DFT results

Formula & Symmetry & Case & Theory & Remark & Result \\
\hline
Ba3InSe4Br & Fmmm & Cl substituting for Se, 1 in 16 & DFT-r2SCAN & - & net magnetic moment of the simulation cell (spin only) 1 μB; maximum spin magnetic moment on a single atom 0.239 μB \\
LaCo4B4 & P42/n, tetragonal & substitutional Lu on the La site, 1 of 4 replaced & PET-MAD-S 1.6 (machine-learned potential) & - & substitutional energy -0.58 eV \\
MoRh2Cu & I4/mmm, tetragonal & - & DFT-PBEsol & doubtful: it relaxed to a cell whose proportions differ from the given one's by over 8% & volume per atom 13.4 Å³/atom \\
CdC4N2H4Cl2 & C2/m & Te substituting for Cl, 1 in 4 & r2SCAN+D4 & - & net magnetic moment of the simulation cell (spin only) 1 μB; maximum spin magnetic moment on a single atom 0.495 μB \\
Ni4CuAg2 & Cmcm, orthorhombic & - & PBEsol+DMFT & - & largest persistent d-electron local moment in the paramagnet 0.361 μB; maximum short-time (τ = 0) d-shell moment 1.022 μB; quasiparticle mass enhancement 2.469 \\
La2Au3Cu & Pmm2, orthorhombic & substitutional Cd on the Au site (next to 3 Au), 1 of 12 replaced & MACE-MPA-0 (machine-learned potential) & - & substitutional energy 0.66 eV \\
Sc6CuTe2 & P-62m, hexagonal & neutral Cu antisite on the Te site, 27-site supercell, all Δμ = 0 relative to the elemental phases & r2SCAN-L & doubtful: it includes the strain energy of another functional's geometry & defect formation enthalpy ΔHf 2.89 eV \\
Nb3Se5 & P1 & neutral Nb vacancy (site 5 of 6), 48-atom cell, Nb-rich & DFT-r2SCAN & - & defect formation enthalpy ΔHf 3.82 eV \\